| crystal | symmetry | system | theory | density of states within about 0.4 eV of the Fermi level [states/eV per atom] |
|---|---|---|---|---|
| L12 Rh3V | - | titanium on the vanadium site (Ti_V), Ti doping level: 25% | DFT-LDA | 0.737 |
| orthorhombic VTi7Si8 | Pmmm, orthorhombic | - | hybrid DFT (HSE06) | 0.434 |